Simulation summary

compound  symmetry  functional  remark  magnetic moment per atom [μB/atom]
CuAu-type InCuSe2  -  r²SCAN+rVV10  -  0.00
NbBiBa2O6  Cmc2_1, No. 36  LAK  -  0.00
CsLiGa2Te2S2  P-1  r²SCAN+rVV10  -  0.00
GaRu2Er3Ge2  C2/m, No. 12  r2SCAN meta-GGA  4f moments left out  0.00
AgZr4C2  P6_3/mmc, No. 194  r2SCAN meta-GGA  the magnetic order is undecided  0.10
MoZn2O4  P4_122, No. 91  r2SCAN meta-GGA  -  0.00
Pb12Au7Ba2  P-3, No. 147  r2SCAN meta-GGA  -  0.00
Ti3Ac4O12  P6_3, No. 173  r2SCAN meta-GGA  -  0.00
Cr2Te4O11  P2_1, No. 4  r2SCAN meta-GGA  -  0.00
Al4Mn3La12BaS28  P3, No. 143  r2SCAN meta-GGA  the magnetic order is undecided  0.10
GaPd2Mg  P6_3/mmc, No. 194  r2SCAN meta-GGA  -  0.00
LiBa2AgSe2F2  P-4m2  HSE06 hybrid DFT  -  0.00
GaZnPS  Pmm2, No. 25  r2SCAN meta-GGA  -  0.00
PbScAlS4  C2/m  r2SCAN meta-GGA  -  0.00
BAs  R3m, No. 160  r²SCAN+rVV10  -  0.00
TiGeSiO6  P321, No. 150  HSE06 hybrid DFT  -  0.00
KScHf3N5  R3m  r2SCAN meta-GGA  -  0.00
Hf4Cu3K5O12  P-62m, No. 189  HSEsol  -  0.00
Ga4In3Cu4Ag4GdSe16  P-4, No. 81  r²SCAN+rVV10  the magnetic order is undecided  0.22
Tl2Ta3C2  P6_3/mmc, No. 194  r2SCAN meta-GGA  -  0.00
Ag2Mg29GeO32  Cmmm  r2SCAN meta-GGA  -  0.00
MgLaNaTeO6  Pc, No. 7  r2SCAN meta-GGA  -  0.00
FeAl(AsO4)2  C2  r²SCAN+U  -  0.00
Re2AuPdN4  P-3m1, No. 164  r2SCAN meta-GGA  -  0.00